Task: estimate the LAK on r2SCAN geometries result for an O atom (bonded to 2 In and 2 Zn; 2.80 Å from the defect) at an O vacancy holding two H (charge +2; as one H on metal and a hydroxyl; the missing O was bonded to 2 In, 1 Ga and 1 Zn; nearest metals Ga at 1.9 Å, Zn at 2.1 Å, In at 2.3 Å, In at 2.5 Å and Zn at 3.3 Å) in amorphous InGaZnO4 quenched at 3 K/ps (remark: such values missed their lab check; a learned potential made the glass).
Answer: ¹⁷O quadrupole coupling constant (C_Q) -1.86 MHz